Computed values

compound & symmetry & functional & remark & result \\
\hline
tetragonal intermetallic PdAuAgIn & P42/mmc, No. 131 & OFR2 & - & density of states within about 0.2 eV of the Fermi energy 0.359 states/eV per atom \\
WCoIr & Imm2 & HSE & doubtful: it relaxed to a cell whose proportions differ from the given one's by over 8% & density of states within about 0.2 eV of the Fermi energy 0.476 states/eV per atom; spin polarization around the Fermi energy -10.23 %; maximum local spin moment 1.952 μB \\